We ran vdW-DF-cx on LaAuSb$_2$ (#129) and found that its bulk modulus is 74 GPa.

We ran DFT-r2SCAN on alpha-GeTe and found that its bulk modulus is 32 GPa. When it is measured, the bulk modulus is 49.9 GPa.

When MgCu$_2$ (#227) is calculated with MS2, the bulk modulus is 103 GPa. In the lab, it shows a bulk modulus of 88 GPa.

We ran SCAN on rock-salt LiH and found that its bulk modulus is 36 GPa. As measured, it has a bulk modulus of 33.8 GPa (polycrystal, 298 K, isothermal, 6Li isotope, Murnaghan fit, static compression).

We ran AM05 on body-centered cubic Li and found that its bulk modulus is 13 GPa. In experiments on it, the bulk modulus is 11.6 GPa (bcc, 298 K).

When Rb (Im-3m) is calculated with PBE+D3, the bulk modulus is 3 GPa. Experimentally, Rb (Im-3m) has a bulk modulus of 2.61 GPa (isothermal, diamond anvil cell XRD).